{"formula": "Mg3Al14O24", "sg": "Cm, no. 8", "case": "aluminum interstitial (Al_i), at the allowed chemical potentials that minimize its formation energy", "xc": "r2SCAN with HSE06 band edges", "remark": "further charges may be stable", "formation energy (E_F = E_g/2) [eV]": -2.21}
{"formula": "tetragonal Ti4O5(001) deposited on tetragonal NbP(001)", "xc": "r2SCAN+rVV10", "remark": "the work of separation and contact potential missed their lab checks", "interfacial work of separation [J/m²]": 1.83, "contact potential difference Φ(Ti4O5) − Φ(NbP) [eV]": -2.50}
{"formula": "Ba2BiO4", "sg": "P1, no. 1", "case": "fluorine on the oxygen site (F_O), position 1a, x/a = 0.63, y/b = 0.63, z/c = 0.18", "xc": "r2SCAN with HSE06 band edges", "remark": "further charges may be stable", "transition level ε(+1/-1) measured down from the CBM [eV]": 0.07}
{"formula": "RhPt3", "sg": "P4/mmm, no. 123", "xc": "r²SCAN", "Curie temperature T_C [K]": 405}
{"formula": "Nb6MoFe", "sg": "I4/mmm", "xc": "r²SCAN", "antiferromagnetic transition temperature [K]": 136, "T_ord (mean field) [K]": 220, "Θ_CW [K]": 163, "fastest spin-wave speed [km/s]": 16}
{"formula": "NbNiGe2", "sg": "P4/nmm", "xc": "r2SCAN + spin-orbit coupling", "MAE/V [MJ/m³]": 0.22, "magnetic anisotropy energy (MAE) [meV per magnetic atom]": 0.083}
{"formula": "SrCo2Ga2", "sg": "Fddd, no. 70", "xc": "r2SCAN + spin-orbit coupling", "MAE/V [MJ/m³]": 0.034, "magnetic anisotropy energy (MAE) [meV per magnetic atom]": 0.0099}
{"formula": "CsCr3S3", "sg": "P63/m, no. 176", "xc": "r2SCAN + spin-orbit coupling", "orbital contribution to the Cr magnetic moment with spins oriented along the c axis [μ_B]": -0.012, "Cr orbital magnetic moment (spin quantization axis along a) [μ_B]": -0.010}